[DFT-PBEsol] Nb₃TaHf₃C₇ (Cm, no. 8), neutral C vacancy (V_C) (site 5 of 7), 42-atom cell, from the pure elements: formation energy = 0.5 eV
[PET-OMAD-S (machine-learned potential)] SrPt5 (P6/mmm), neutral Ar interstitial, 36-atom cell, Sr-rich: formation energy = 3.8 eV
[rVV10] SbN₂Te₂ (P1̄, no. 2), neutral Sb vacancy (V_Sb), 35-atom cell, from the pure elements: formation energy = 0.1 eV
[DFT-r2SCAN] WSi₄C₅ (R3m, no. 160), neutral W self-interstitial (Wᵢ), 40-atom cell, from the pure elements: formation energy = 4.8 eV
[DFT (LDA)] Tl₂SiSe₃ (P1̄, no. 2), neutral Se vacancy (V_Se) (site 1 of 3), 36-atom cell, from the pure elements (remark: doubtful: it includes the strain energy of another functional's geometry): formation energy = 2.0 eV
[PET-MAD-S 1.6 (machine-learned potential)] W₃TaS₅Se₃ (Pm, no. 6), neutral S vacancy (V_S) (site 5 of 5), 24-atom cell, from the pure elements (remark: doubtful: it includes the strain energy of another functional's geometry): formation energy = 3.5 eV
[DFT-r2SCAN] NbTa₃Hf₃C₇ (P1, no. 1), neutral Nb on the Hf site (Nb_Hf) (site 1 of 3), 28-atom cell, from the pure elements: formation energy = 1.0 eV
[DFT-PBEsol] Ni₂Zr₃Si₄ (C2/m, no. 12), neutral Zr vacancy (V_Zr) (12-fold site), 27-atom cell, from the pure elements: formation energy = 4.3 eV
[WC] ordered Ga₀.₁₂₅Al₀.₈₇₅P (P3m1, no. 156), neutral P vacancy (V_P) (site 2 of 8), 48-atom cell, from the pure elements (remark: doubtful: it includes the strain energy of another functional's geometry): formation energy = 4.0 eV
[DFT-HSE06] PtPd8 (I4/mmm), neutral O interstitial, 27-atom cell, Pd-rich (remark: doubtful: it includes the strain energy of another functional's geometry): formation energy = 0.7 eV
[DFT-PBEsol] Zn₄ScLa (F4̄3m, no. 216), neutral Sc on the La site (Sc_La), 24-atom cell, from the pure elements: formation energy = -0.1 eV
[DFT-r2SCAN] ordered Mg₀.₂₅Cd₀.₅Hg₀.₂₅S (Pm, no. 6), neutral Hg self-interstitial (Hgᵢ), 32-atom cell, from the pure elements: formation energy = 2.1 eV